formula & system & functional & remark & result \\
\hline
parallel bilayer InSe with AbbA BccB stacking & with -4% biaxial strain applied, stacking notation starts at the bottom, capitals mark anions & HSE06 on r2SCAN+rVV10 geometries & not checked against measurements & difference in mean electrostatic potential at the atomic sites (upper layer minus lower) -7.6 mV \\
amorphous mixed oxide of indium, gallium and zinc in the atomic proportions 1:1:2 & In atom (bonded to 6 O; 3.97 Å from the defect) at an O vacancy (charge +2; the missing O was bonded to 2 Ga and 1 Zn; nearest metals Ga at 2.1 Å, Zn at 2.4 Å, Zn at 3.1 Å, Ga at 3.2 Å and Zn at 3.5 Å) & r2SCAN meta-GGA & not checked against measurements; a learned potential made the glass; without the cell's charged background, about 0.2 eV higher per unit of positive charge; with the core hole its sign may differ & initial-state indium 1s core-electron binding energy minus its mean value in the film without defects 0.21 eV; initial-state contribution to the In 1s binding energy shift, referenced to the same atom with no defect present 0.37 eV \\